First-principles data

ZnS0.5Te0.5/In0.25Al0.75P on GaAs0.71P0.29(110) was studied in HSE06+SOC (remark: this method failed a lab check: barrier for electrons), where its conduction band offset ΔEc (positive if lower in ZnS0.5Te0.5) equals -0.390 eV.
Within HSE06+SOC, an In0.625Al0.25Ga0.125As/GaAsSb (Sb content 50%) heterostructure on a (001) InP substrate is found to have a conduction band offset ΔEc (positive if lower in In0.625Al0.25Ga0.125As) of 0.304 eV, a valence band offset ΔEv (positive if lower in GaAs0.5Sb0.5) of -0.487 eV, a computed energy gap of In0.625Al0.25Ga0.125As of 0.924 eV and a computed energy gap of GaAs0.5Sb0.5 of 0.741 eV.
P-6m2 NbN(10-10) on Fm-3m LiH(100), fit 2 was studied in r2SCAN+rVV10 with HSE06 band edges (remark: this method failed a lab check: a barrier's change between two metals on one substrate), where its ΦBn equals 3.52 eV and its ΦBp equals 0.442 eV.
Within r2SCAN+rVV10, Fm-3m SrF2(110) grown on R-3 CaSnO3(10-14) is found to have a work of separation per unit area of 1.25 J m⁻², a shortest film–substrate distance of 2.13 Å and an interface dipole of -1.53 eV.
HoPtAl2 (No. 63) was studied in r²SCAN, where its density equals 9.18 g/cm³, its formation energy ΔEcp relative to the most competing phases equals -21 meV per atom and its electronic density of states at the Fermi level N(EF) equals 0.33 per eV per atom.
Within r2SCAN+rVV10, Fm-3m Pt(100) grown on I4/mmm ZrAl3(001) is found to have a work of separation per unit area of 6.55 J m⁻², a shortest film–substrate distance of 2.50 Å and a contact potential difference Φ(Pt) − Φ(ZrAl3) of 1.53 eV.
Fm-3m HfO2(111) grown on R-3 Ba2BiSbO6(0001) was studied in r2SCAN+rVV10, where its work of separation per unit area equals 0.297 J m⁻², its shortest film–substrate distance equals 2.96 Å and its interface dipole equals 0.0628 eV.
an InGaAs (In content 43.75%)/In0.4375Al0.3125Ga0.25P heterostructure on a (001) GaAs substrate was studied in HSE06+SOC, where its valence band offset ΔEv (positive if lower in In0.4375Al0.3125Ga0.25P) equals 0.809 eV and its computed energy gap of In0.4375Ga0.5625As equals 0.784 eV.
the Fm-3m KF(100)/I-42d CaGeN2(001) heterointerface was studied in r2SCAN+rVV10 with HSE06 band edges, where its valence band offset ΔEv (positive if lower in CaGeN2) equals -4.40 eV and its conduction band offset ΔEc (positive if lower in CaGeN2) equals -0.00750 eV.
F-43m AlSb(110) grown on P21/m Zn3Mo2O9(001) was studied in r2SCAN+rVV10, where its work of separation per unit area equals 1.02 J m⁻², its shortest film–substrate distance equals 1.77 Å and its interface dipole equals 0.557 eV.
Fm-3m TiN(100) on Fm-3m NaI(100) was studied in r2SCAN+rVV10 (remark: this method failed a lab check: work of separation), where its work of separation per unit area equals 0.353 J m⁻².
Within r2SCAN+rVV10, Fm-3m Pt(110) grown on Pnma CsPbBr3(010) is found to have a shortest film–substrate distance of 2.51 Å and an interface dipole of 0.123 eV.
Within r2SCAN+rVV10 with HSE06 band edges, the F-43m ZnS(100)/I41/a AgTcO4(001) heterointerface is found to have a valence band offset ΔEv (positive if lower in AgTcO4) of 1.36 eV and a conduction band offset ΔEc (positive if lower in AgTcO4) of 2.25 eV.
P42/mnm SnO2(100) on R-3m Ba3As2O8(01-12) was studied in r2SCAN+rVV10 with HSE06 band edges, where its valence band offset ΔEv (positive if lower in Ba3As2O8) equals 0.0409 eV and its conduction band offset ΔEc (positive if lower in Ba3As2O8) equals -3.38 eV.
Within r²SCAN, Ti2Ni8IrPtAl4 (No. 123) is found to have a K0 of 205 GPa.
Co3Ni5 (No. 10) was studied in r²SCAN, where its formation energy from the elements equals 0.00 eV/atom.